Computed values

2L-MnSiTe3 by r2SCAN+rVV10 (remark: this method failed a lab check: work of separation) => energy per unit area required to separate the layers 0.305 J m⁻²
AgMg(110) on a B-terminated MgB2(0001) (aluminium diboride type) substrate by r2SCAN+rVV10 => reversible work per unit area to separate the interface into two free surfaces 3.17 J m⁻², work of adhesion (limited to the metal's work of cohesion) 2.18 J m⁻², contact angle (CA) 0 degrees, interfacial spacing d 1.88 Å
Rh(001) on a La-terminated La2SiO5(010) (X1 oxyorthosilicate type) substrate by r2SCAN+rVV10 (remark: this method failed a lab check: a work of adhesion's change between two substrates) => reversible work per unit area to separate the interface into two free surfaces 1.28 J m⁻², work of adhesion (limited to the metal's work of cohesion) 1.28 J m⁻², contact angle (CA) 126 degrees
cubic Ni3Ge(111)/fcc Pd(111) stack by r2SCAN+rVV10 => work per unit area to separate the interface into two free surfaces 3.60 J m⁻², shortest interfacial contact distance 2.37 Å, Φ(Ni3Ge) − Φ(Pd) -0.20 eV
Pnma MoO3(100) on Pnma GeSe(001) by r2SCAN+rVV10 => work per unit area to separate the interface into two free surfaces 0.34 J m⁻², shortest interfacial contact distance 2.81 Å, interface dipole potential 1.99 eV
hexagonal Ti2AlC(0001)/cubic ZrRh3(111) stack by r2SCAN+rVV10 => work per unit area to separate the interface into two free surfaces 4.97 J m⁻², shortest interfacial contact distance 2.46 Å, Φ(Ti2AlC) − Φ(ZrRh3) -0.07 eV
Ia-3 Dy2O3(110) on Fm-3m PbSe(110) by r2SCAN+rVV10 => work per unit area to separate the interface into two free surfaces 0.78 J m⁻², shortest interfacial contact distance 2.26 Å, interface dipole potential -1.09 eV
anti-ThCr2Si2-type Gd2BiO2(001)/hexagonal Si3N4(10-10) stack by r2SCAN+rVV10 (remark: this method failed a lab check: work of separation) => work per unit area to separate the interface into two free surfaces 2.94 J m⁻²